First-principles data

[vdW-DF2] TaNb14Rh (P4/mmm), neutral Nb vacancy (site 4 of 5), simulation box of 32 atoms: density of states within about 0.4 eV of the Fermi level = 1.062 states/eV per atom
[r2SCAN+D3(BJ)] GeTiTe3, sheet (remark: doubtful: a missing or small moment may come from starting with too little spin, or none): density of states within about 0.4 eV of the Fermi level = 0.710 states/eV per atom
[HSE06] Mg4AgGa5 (P4/mmm) (remark: doubtful): density of states within about 0.2 eV of the Fermi level = 0.270 states/eV per atom
[PBEsol+U] (110) Sc2CrF8 surface (C2/m), slab thickness = 15.3 Å (remark: doubtful: it includes the strain energy of another functional's geometry): surface energy = 0.7 J/m²